Calculations on a surface Al atom (bonded to 3 O, and to F of the adsorbate; 0.2 Å below the adsorbate-free surface's top heavy atom) beside intact adsorbed WF6 on bare amorphous Al₂O₃ substrate (surface concentration Γ = 0.90 nm⁻²) with r2SCAN+rVV10 (remark: one small patch, and a learned potential made the glass; partly dissociated, with a bond stretched by over 18%; at best metastable, as a reacted form is lower) yield a shortest bond length Al-O of 1.67 Å, a longest bond length Al-O of 1.79 Å and a bond length Al-F (to the adsorbate) of 1.75 Å.